Calculated properties

We ran r2SCAN meta-GGA on CaNiO₃ (P6₃22, #182) and found that its density is 4.00 g/cm³, its energy above competing phases is -19 meV/atom and its cohesive energy is 4.98 eV/atom.